- clean Si(001)-2×1, band of the rock of GeH2 bonded to Ge and Si (mixed with the rock of GeH2 bonded to Ge; motion of the slab's own bonds; one mode per cell) at the reacting site after the step Ge2H6(g) → Ge2H5* + H* (at neighbouring atoms of two dimers in one row (bare Si and bare Si)), 2.4 nm² cell: r²SCAN+rVV10 (remark: the product may have lower forms; less sure, as it couples to atoms that were held) wave number (harmonic) 431 cm-1
- NH2-terminated α-cristobalite SiO2(101) (4.9 NH2/nm²), band of the rock of CH3 bonded to N (mixed with the rock of CH3 bonded to C; the lower in wavenumber of 2 such; 5 modes per cell) at the reacting site after the step N-H* + Hf(NEtMe)4 → N-Hf(NEtMe)3* + HNEtMe, slab model with a cell area of 1.6 nm²: r²SCAN+rVV10 (remark: such values missed their lab check in r2SCAN+rVV10; one of several forms of this termination; the product may have lower forms) intensity-weighted harmonic frequency ΣI_iω_i/ΣI_i 1106 cm-1, harmonic frequency with H replaced by D 869 cm-1
- gaseous ReO2F⁺, doublet, cation of: fluorodioxorhenium: ωB97X-D3(BJ) harmonic vibrational frequency of mode 1 of 6 (ascending order) 160 cm-1, harmonic vibrational frequency of mode 2 of 6 (ascending order) 231 cm-1, harmonic vibrational frequency of mode 3 of 6 (ascending order) 375 cm-1, harmonic vibrational frequency of mode 4 of 6 (ascending order) 792 cm-1, harmonic vibrational frequency of mode 5 of 6 (ascending order) 1105 cm-1, harmonic vibrational frequency of mode 6 of 6 (ascending order) 1160 cm-1
- HfO2(-111) (monoclinic, hydroxylated, terminal OH 2.3/nm², bridging OH 2.3/nm²), band of the bend of OH bonded to two Hf (the higher in wavenumber of 2 such; one mode per cell) at the reacting site before the step O-H* + ZnEt2 → O-ZnEt* + C2H6, slab model with a cell area of 1.3 nm²: rev-vdW-DF2 (remark: such values missed their lab check in r2SCAN+rVV10) wave number (harmonic) 1080 cm-1
- (0001)-oriented β-Si3N4 with 6.0 NH2 and 6.0 NH surface species per nm², band of the antisymmetric N-H stretch of weakly hydrogen-bonded NH2 bonded to Hf and Si (one mode per cell) at the reacting site before the step N-HfCl3* + NH3 → N-HfCl2(NH2)* + HCl (earlier: HfCl4 binds at N-H and loses Cl as HCl), slab model with a cell area of 1.5 nm²: rev-vdW-DF2 (remark: such values missed their lab check in r2SCAN+rVV10) wave number (harmonic) 3447 cm-1
- IGZO (P2/m), hydrogen interstitial defect, Ga and Zn ordered in rows, charge +1, C1 but nearly Cs symmetry, local vibrational mode: the highest of 3, mainly a stretch of O-H: RPBE at r²SCAN's lattice wave number within the harmonic approximation 3541 cm-1
- ordered Hf0.5Zr0.5O2 (Pc), hydrogen interstitial defect complexed with a hydrogen interstitial defect, polar orthorhombic phase, Hf and Zr in alternate (001) planes, charge 0, C1 symmetry, local vibrational mode: the 4th highest of 4, mainly a rattling of the whole H2 molecule: r²SCAN wave number within the harmonic approximation 950 cm-1
- α-Al2O3 (R-3c), C on Al's site next to interstitial H, charge 0, C3 symmetry, local vibrational mode: the 4th highest of 4, 2-fold degenerate: r²SCAN (remark: its lab check passed, but had no case like this) wave number within the harmonic approximation 956 cm-1, ω_harm (¹²C → ¹³C at the defect's C) 934 cm-1
- gaseous AsH2Cl⁺, doublet, cation of: chloroarsine: ωB97X-D3(BJ) harmonic vibrational frequency of mode 1 of 6 (ascending order) 521 cm-1, harmonic vibrational frequency of mode 2 of 6 (ascending order) 661 cm-1, harmonic vibrational frequency of mode 3 of 6 (ascending order) 674 cm-1, harmonic vibrational frequency of mode 4 of 6 (ascending order) 922 cm-1, harmonic vibrational frequency of mode 5 of 6 (ascending order) 2291 cm-1, harmonic vibrational frequency of mode 6 of 6 (ascending order) 2342 cm-1
- 4H-SiC (P63mc), interstitial H next to interstitial N, 4H polytype, charge 0, Cs symmetry, local vibrational mode: the highest of 8, mainly a stretch of C-H: RPBE at r²SCAN's lattice wave number within the harmonic approximation 2863 cm-1
- (10-10) face of AlN whose topmost Al atoms each carry one NH2 and whose topmost N atoms each carry one H, band of the Mo-Cl stretch of Cl bonded to Mo (one mode per cell) at the reacting site after the step N-H* + MoO2Cl2 → N-MoO2Cl* + HCl, slab model with a cell area of 0.9 nm²: r²SCAN+rVV10 (remark: the product may have lower forms; less sure, as it couples to atoms that were held) wave number (harmonic) 313 cm-1, harmonic frequency with H replaced by D 312 cm-1
- monoclinic zirconia (P21/c), hydrogen interstitial defect complexed with a strontium atom occupying a zirconium lattice site, charge -1, C1 symmetry, local vibrational mode: the 2nd highest of 2, a bend or wag of H across its bond to O: PBEsol at r²SCAN's lattice (remark: the structure may be metastable in r2SCAN) wave number within the harmonic approximation 1070 cm-1
- otherwise H-passivated Ge(001)-(2×1) surface, band of the antisymmetric Si-H stretch of SiH3 bonded to Ge (4 modes per cell) at the reacting site after the step Si2H6(g) → SiH3* + SiH3* (at the two atoms of one dimer (bare Ge and bare Ge)), slab model with a cell area of 2.6 nm²: GGA-PBEsol (remark: the product may have lower forms) intensity-weighted harmonic frequency ΣI_iω_i/ΣI_i 2146 cm-1
- gaseous Sn(OH), name: hydroxotin: ωB97X-D3(BJ) harmonic vibrational frequency of mode 1 of 3 (ascending order) 608 cm-1, harmonic vibrational frequency of mode 2 of 3 (ascending order) 719 cm-1, harmonic vibrational frequency of mode 3 of 3 (ascending order) 3888 cm-1
- hexagonal lanthanum oxide (P-3m1), aluminum atom occupying a lanthanum lattice site, charge 0, C3 but nearly C3v symmetry, local vibrational mode: the 3rd highest of 3, mainly a stretch of O-Al: PBEsol at r²SCAN's lattice (remark: its lab check passed, but had no case like this) wave number within the harmonic approximation 587 cm-1
- cubic yttrium oxide, nitrogen atom occupying an oxygen lattice site complexed with a hafnium atom occupying an yttrium lattice site, charge +1, C1 symmetry, local vibrational mode: the only one, mainly a stretch of Hf-N: r²SCAN (remark: its lab check passed, but had no case like this; may lie within the host's longitudinal optical band) wave number within the harmonic approximation 646 cm-1, harmonic LVM frequency (defect nitrogen as ¹⁵N instead of ¹⁴N) 638 cm-1